Task: estimate the r²SCAN+rVV10 result for wz-Al$_{0.67}$Sc$_{0.33}$N with a cation-site La concentration of 2.08% (stress-free, one Al$_{31}$Sc$_{16}$LaN$_{48}$ SQS, most favourable unconstrained ferroelectric reversal path identified in a cell of 48 f.u.) (remark: not checked against measurements).
Answer: switching barrier E$_b$ 72.7 meV per formula unit